Simulation summary

r2SCAN meta-GGA run on Mg4Si (#87) finished: volume = 20 Å³/atom
r2SCAN meta-GGA run on Mn6N (#12) finished: net magnetic moment = 0.0 μB/atom